Simulation summary

Calculations on Ca2Zr7O16 (P1, no. 1) with HSE06 yield a theoretical minimum vertical gap between the valence and conduction bands of 5.43 eV and a theoretical E_g^SOC of 5.37 eV. Calculations on LiAlTe2 (I-42d, no. 122) with HSE06 yield a theoretical minimum vertical gap between the valence and conduction bands of 3.08 eV and a theoretical E_g^SOC of 2.84 eV. Calculations on KBaBi (P63/mmc, no. 194) with r²SCAN yield a theoretical minimum vertical gap between the valence and conduction bands of 0.36 eV. With HSE06, we obtain for ZrSnGe2Se6 (P312, no. 149) a theoretical minimum vertical gap between the valence and conduction bands of 1.41 eV. With HSE06, we obtain for HgBe2Te3 (Fdd2) a theoretical minimum vertical gap between the valence and conduction bands of 2.21 eV. Calculations on EuTa2O6 (Pnma, no. 62) with HSE06 yield a theoretical minimum vertical gap between the valence and conduction bands of 0.92 eV. With HSE06, we obtain for La3Ga2AlCr2O12 (I41/acd, no. 142) a theoretical minimum vertical gap between the valence and conduction bands of 4.54 eV and a theoretical E_g^SOC of 4.50 eV. Calculations on LiGa2AlTe3 (P2/c, no. 13) with HSE06 yield a theoretical minimum vertical gap between the valence and conduction bands of 0.73 eV and a theoretical E_g^SOC of 0.70 eV. With HSE06, we obtain for Ag3TaS4 (I-42m, no. 121) a theoretical minimum vertical gap between the valence and conduction bands of 2.36 eV. Calculations on KF (P63/mmc) with HSE06 yield a theoretical minimum vertical gap between the valence and conduction bands of 8.20 eV. In experiments on KF (rocksalt, Fm-3m), the band gap is 10.7 eV. With HSE06, we obtain for KNaScInO4 (R3m, no. 160) a theoretical minimum vertical gap between the valence and conduction bands of 4.24 eV. With HSE06, we obtain for GaGeSe (R-3m, no. 166) a theoretical minimum vertical gap between the valence and conduction bands of 0.98 eV and a theoretical E_g^SOC of 0.93 eV. Calculations on Y3Al3Cr2O12 (Ia-3d, no. 230) with HSE06 yield a theoretical minimum vertical gap between the valence and conduction bands of 5.02 eV. With r²SCAN, we obtain for kyanite-type Al2GeO5 (P-1) a theoretical minimum vertical gap between the valence and conduction bands of 4.97 eV. Calculations on ordered Li2Cd0.5Zn0.5S2 (P-42m, no. 111) with r2SCANh yield a theoretical minimum vertical gap between the valence and conduction bands of 3.55 eV, a density of 3.06 g cm⁻³ and an energy relative to the most stable decomposition products of 92 meV atom⁻¹. Calculations on In2Se2S (P61, no. 169) with HSE06 yield a theoretical minimum vertical gap between the valence and conduction bands of 2.11 eV.